Calculated properties

HSEsol predicts that rhombohedral CsRb₂BiF₆ (R3) (+0.5% biaxial strain in the (0001) plane) has a mean atomic volume of 23 Å³ per atom.